We ran DFT (r2SCAN) on TaAl3 [I4/mmm] (D022 structure, in biaxial tension in (110), equal strains in the plane, free along its normal) and found that its energy relative to the unstrained crystal at 12% in-plane biaxial strain is 366.4 meV atom⁻¹.
When Ru$_{2}$Al$_{3}$ [#139] (Os$_{2}$Al$_{3}$-type, (010)[100] shear, other stress components relaxed) is calculated with DFT (r2SCAN) (remark: past the first instability in r2SCAN), the energy increase ΔE relative to the unsheared crystal at 35% shear strain is 587.4 meV atom⁻¹.